Simulation summary

layer of atomic F on the Si/Ti-terminated C54-TiSi2(131) surface, axes a < b < c, 9.5 F atoms/nm² / RPBE on rescaled rev-vdW-DF2 geometries (remark: the same calculation in rev-vdW-DF2 missed its lab check on pure metals; metastable, as a structure with a displaced host atom lies lower) / mean adsorption energy per F atom (F taken from gaseous HF minus ½ H2, negative if exothermic): -1.09 eV